Al1 Co1 (Pm-3m), unsupported 0.8-nm-thick nanosheet with (110) faces, made, 4 atomic layers thick, top surface covered by an ordered nitrogen overlayer at 8.9 atoms nm⁻², T = 300 K, current ∥ [001], from atomic-sphere projections by PBEsol (remark: the adsorbed layer is unstable against desorbing as molecules) → share of the ballistic conductance (on the adsorbed N) 7.5 %, share of the ballistic conductance (layer 1 from the top, Al/Co) 27.2 %, share of the ballistic conductance (layer 2 from the top, Al/Co) 20.3 %, share of the ballistic conductance (layer 3 from the top, Al/Co) 17.9 %, share of the ballistic conductance (layer 4 from the top, Al/Co) 27.2 %
Al1 Ru1 (Pm-3m), unsupported 0.78-nm-thick nanosheet with (111) faces, made, thickness 9 atomic layers, two Al-terminated surfaces, plus an ordered top-side O adlayer, areal density 6.5 at./nm², T = 300 K, I ∥ [10-1], resolved by atomic-sphere weights by r²SCAN → share of the ballistic conductance (layer 6 from the top, Ru) 13.9 %, share of the ballistic conductance (layer 7 from the top, Al) 1.1 %, share of the ballistic conductance (layer 8 from the top, Ru) 33.4 %, share of the ballistic conductance (layer 9 from the top, Al) 3.7 %
Os (P63/mmc), unsupported 1.78-nm-thick nanosheet with (11-20) faces, made, 13 atomic layers thick, [0001] transport at 300 K, states projected onto atom-centered spheres by r²SCAN (remark: the relaxation wasn't fully converged; magnetic here, unlike the bulk, perhaps spuriously; functionals differ widely on its moments) → share of the ballistic conductance (layer 1 from the top) 10.8 %, share of the ballistic conductance (layer 2 from the top) 7.5 %, share of the ballistic conductance (layer 3 from the top) 7.3 %, share of the ballistic conductance (layer 4 from the top) 7.2 %, share of the ballistic conductance (layer 5 from the top) 7.0 %, share of the ballistic conductance (layer 6 from the top) 6.9 %
Al1 Ni1 (Pm-3m), unsupported 1.29-nm-thick nanosheet with (100) faces, made, thickness 9 atomic layers, two Al-terminated surfaces, plus an ordered top-side F adlayer, areal density 6.1 at./nm², T = 300 K, I ∥ [010], resolved by atomic-sphere weights by r²SCAN → share of the ballistic conductance (on the adsorbed F) 0.7 %, share of the ballistic conductance (layer 1 from the top, Al) 2.6 %, share of the ballistic conductance (layer 2 from the top, Ni) 23.5 %, share of the ballistic conductance (layer 3 from the top, Al) 2.2 %, share of the ballistic conductance (layer 4 from the top, Ni) 25.0 %, share of the ballistic conductance (layer 5 from the top, Al) 2.1 %
Al2 Cu1 (I4/mcm), unsupported 1.84-nm-thick nanosheet with (110) faces, made, 17-layer slab, Al-terminated on both sides, outermost Al–Al interlayer spacing 1.35 Å before relaxation, transport along [001] at 300 K, projected onto atomic spheres by r²SCAN → share of the ballistic conductance (layer 1 from the top, Al) 5.7 %, share of the ballistic conductance (layer 2 from the top, Al) 2.5 %, share of the ballistic conductance (layer 3 from the top, Cu) 13.0 %, share of the ballistic conductance (layer 4 from the top, Al) 2.3 %, share of the ballistic conductance (layer 5 from the top, Al) 5.5 %, share of the ballistic conductance (layer 6 from the top, Al) 2.8 %
TaP (I41md), free-standing 0.98 nm diameter [100] nanowire, 16 atoms per repeat, as Ta8P8, 300 K, current along the wire, by projection on atomic spheres by r²SCAN (remark: magnetic here, unlike the bulk, perhaps spuriously) → share of the ballistic conductance (on the undercoordinated atoms) 74.0 %
Ag (Fm-3m), unsupported 3.08-nm-thick nanosheet with (111) faces, made, 13 atomic layers thick, [10-1] transport at 300 K, states projected onto atom-centered spheres by r²SCAN → share of the ballistic conductance (layer 7 from the top) 7.7 %
Ni1 Si2 (Fm-3m), unsupported 4.04-nm-thick nanosheet with (111) faces, made, 39 atomic layers thick, Si surface and Ni subsurface layers 0.78 Å apart on each side before relaxation, [10-1] transport at 300 K, resolved by projection onto atom-centered spheres by r²SCAN → share of the ballistic conductance (layer 31 from the top, Si) 1.5 %, share of the ballistic conductance (layer 32 from the top, Ni) 5.2 %, share of the ballistic conductance (layer 33 from the top, Si) 1.3 %, share of the ballistic conductance (layer 34 from the top, Si) 1.4 %, share of the ballistic conductance (layer 35 from the top, Ni) 4.4 %, share of the ballistic conductance (layer 36 from the top, Si) 1.1 %
Nb (Im-3m), free-standing 0.79 nm diameter [100] nanowire, 9 atoms per repeat, 300 K, current along the wire, by projection on atomic spheres by r²SCAN (remark: magnetic here, unlike the bulk, perhaps spuriously; functionals differ widely on its moments; another spin state competes; the k-mesh may miscount a channel) → share of the ballistic conductance (on the undercoordinated atoms) 95.0 %
TiN (Fm-3m), free-standing 1.48 nm thick (100) film, 7 atomic layers, 300 K, current along [011], by projection on atomic spheres by r²SCAN → share of the ballistic conductance (layer 1 from the top, Ti/N) 14.0 %, share of the ballistic conductance (layer 2 from the top, Ti/N) 15.3 %, share of the ballistic conductance (layer 3 from the top, Ti/N) 13.6 %, share of the ballistic conductance (layer 4 from the top, Ti/N) 14.3 %
Al3 Sc1 (Pm-3m), unsupported 0.72-nm-thick nanosheet with (110) faces, made, thickness 5 atomic layers, two Al-terminated surfaces, plus an ordered top-side N adlayer, areal density 4.2 at./nm², T = 300 K, I ∥ [001], resolved by atomic-sphere weights by r²SCAN → share of the ballistic conductance (on the adsorbed N) 6.2 %, share of the ballistic conductance (layer 1 from the top, Al) 7.9 %, share of the ballistic conductance (layer 2 from the top, Al/Sc) 25.9 %, share of the ballistic conductance (layer 3 from the top, Al) 7.7 %, share of the ballistic conductance (layer 4 from the top, Al/Sc) 40.4 %, share of the ballistic conductance (layer 5 from the top, Al) 11.9 %
Au (Fm-3m), unsupported 1.17-nm-thick nanosheet with (110) faces, made, 8 atomic layers thick, [1-10] transport at 300 K, states projected onto atom-centered spheres by r²SCAN → share of the ballistic conductance (layer 1 from the top) 12.4 %, share of the ballistic conductance (layer 2 from the top) 12.8 %, share of the ballistic conductance (layer 3 from the top) 12.3 %, share of the ballistic conductance (layer 4 from the top) 12.5 %
Al1 Rh1 (Pm-3m), unsupported 1.94-nm-thick nanosheet with (100) faces, made, thickness 13 atomic layers, two Al-terminated surfaces, T = 300 K, I ∥ [010], resolved by atomic-sphere weights by r²SCAN (remark: magnetic here, unlike the bulk, perhaps spuriously) → share of the ballistic conductance (layer 1 from the top, Al) 4.4 %, share of the ballistic conductance (layer 2 from the top, Rh) 20.1 %, share of the ballistic conductance (layer 3 from the top, Al) 1.1 %, share of the ballistic conductance (layer 4 from the top, Rh) 11.6 %, share of the ballistic conductance (layer 5 from the top, Al) 1.0 %, share of the ballistic conductance (layer 6 from the top, Rh) 11.3 %
Ta (Im-3m), unsupported 0.7-nm-thick nanosheet with (110) faces, made, 3 atomic layers thick, top surface covered by an ordered oxygen overlayer at 6.5 atoms nm⁻², T = 300 K, current ∥ [1-1-1], from atomic-sphere projections by r²SCAN → share of the ballistic conductance (on the adsorbed O) 2.4 %, share of the ballistic conductance (layer 1 from the top) 33.5 %, share of the ballistic conductance (layer 2 from the top) 25.2 %, share of the ballistic conductance (layer 3 from the top) 39.0 %
Cu (Fm-3m), unsupported 1.86-nm-thick nanosheet with (111) faces, made, 9 atomic layers thick, top surface covered by an ordered hydrogen overlayer at 9 atoms nm⁻², T = 300 K, current ∥ [10-1], from atomic-sphere projections by r²SCAN → share of the ballistic conductance (layer 6 from the top) 11.5 %, share of the ballistic conductance (layer 7 from the top) 11.6 %, share of the ballistic conductance (layer 8 from the top) 10.8 %, share of the ballistic conductance (layer 9 from the top) 11.3 %
N1 Ta1 (P-6m2), unsupported 1.27-nm-thick nanosheet with (10-10) faces, made, 10-atomic-layer film with inequivalent surfaces, Ta termination on top, at 300 K, current parallel to [0001], atomic-sphere projection by r²SCAN (remark: a slightly lower magnetic state may exist) → share of the ballistic conductance (layer 7 from the top, Ta) 11.7 %, share of the ballistic conductance (layer 8 from the top, N) 1.2 %, share of the ballistic conductance (layer 9 from the top, Ta) 12.0 %, share of the ballistic conductance (layer 10 from the top, N) 5.5 %
Rh (Fm-3m), unsupported 0.67-nm-thick nanosheet with (110) faces, made, 5 atomic layers thick, top surface covered by an ordered fluorine overlayer at 9.8 atoms nm⁻², T = 300 K, current ∥ [1-10], from atomic-sphere projections by r²SCAN (remark: magnetic here, unlike the bulk, perhaps spuriously; functionals differ widely on its moments) → share of the ballistic conductance (on the adsorbed F) 2.3 %, share of the ballistic conductance (layer 1 from the top) 20.8 %, share of the ballistic conductance (layer 2 from the top) 24.5 %, share of the ballistic conductance (layer 3 from the top) 16.8 %, share of the ballistic conductance (layer 4 from the top) 18.6 %, share of the ballistic conductance (layer 5 from the top) 17.0 %
Al (Fm-3m), free-standing 2.99 nm thick (100) film, 15 atomic layers, 300 K, current along [011], by projection on atomic spheres by r²SCAN → share of the ballistic conductance (layer 7 from the top) 6.4 %, share of the ballistic conductance (layer 8 from the top) 6.4 %
CoSi (P213), free-standing 0.88 nm thick (100) film, 16 atomic layers, both faces Co/Si-terminated and cut 0.87 Å above the next Co/Si layer, 300 K, current along the less conductive in-plane <100> axis, by projection on atomic spheres by r²SCAN (remark: magnetic here, unlike the bulk, perhaps spuriously; functionals differ widely on its moments) → share of the ballistic conductance (layer 7 from the top, Si) 0.8 %, share of the ballistic conductance (layer 8 from the top, Co) 9.9 %, share of the ballistic conductance (layer 9 from the top, Co) 9.1 %, share of the ballistic conductance (layer 10 from the top, Si) 0.9 %, share of the ballistic conductance (layer 11 from the top, Si) 0.6 %, share of the ballistic conductance (layer 12 from the top, Co) 9.8 %
Ni1 Si1 (Pnma), unsupported 0.84-nm-thick nanosheet with (001) faces, made, 12-atomic-layer slab, Si-terminated on both sides, unrelaxed spacing of 0.59 Å to the subsurface Ni layer, ordered F adlayer (5.9 atoms/nm²) on the top surface, T = 300 K, transport along [010], projected onto atomic spheres by r²SCAN → share of the ballistic conductance (layer 6 from the top, Ni) 12.8 %, share of the ballistic conductance (layer 7 from the top, Ni) 12.5 %, share of the ballistic conductance (layer 8 from the top, Si) 3.2 %, share of the ballistic conductance (layer 9 from the top, Si) 2.9 %, share of the ballistic conductance (layer 10 from the top, Ni) 11.4 %, share of the ballistic conductance (layer 11 from the top, Ni) 14.8 %
Mo (Im-3m), unsupported 2.23-nm-thick nanosheet with (110) faces, made, 10 atomic layers thick, [1-1-1] transport at 300 K, states projected onto atom-centered spheres by r²SCAN → share of the ballistic conductance (layer 1 from the top) 15.6 %, share of the ballistic conductance (layer 2 from the top) 8.2 %, share of the ballistic conductance (layer 3 from the top) 8.9 %, share of the ballistic conductance (layer 4 from the top) 8.8 %, share of the ballistic conductance (layer 5 from the top) 8.5 %
CoSi2 (Fm-3m), free-standing 1.23 nm thick (111) film, 12 atomic layers, both faces Si-terminated and cut 0.77 Å above the next Co layer, with 8.2 Cl atoms/nm² adsorbed in an ordered layer on the top face, 300 K, current along [10-1], by projection on atomic spheres by r²SCAN → share of the ballistic conductance (on the adsorbed Cl) 1.6 %, share of the ballistic conductance (layer 1 from the top, Si) 2.4 %, share of the ballistic conductance (layer 2 from the top, Co) 15.9 %, share of the ballistic conductance (layer 3 from the top, Si) 2.0 %, share of the ballistic conductance (layer 4 from the top, Si) 2.0 %, share of the ballistic conductance (layer 5 from the top, Co) 16.2 %
Co (Fm-3m), unsupported 1.2-nm-thick nanosheet with (111) faces, made, 6 atomic layers thick, [10-1] transport at 300 K, states projected onto atom-centered spheres by PBEsol → share of the ballistic conductance (layer 1 from the top) 17.0 %, share of the ballistic conductance (layer 2 from the top) 14.9 %, share of the ballistic conductance (layer 3 from the top) 18.1 %
Nb1 P1 (I41md), freestanding [110]-oriented nanowire, 0.78 nm in diameter,, 14-atom Nb7P7 repeat unit, axial transport at 300 K, atomic-sphere projection by r²SCAN (remark: magnetic here, unlike the bulk, perhaps spuriously) → share of the ballistic conductance (on the undercoordinated atoms) 92.0 %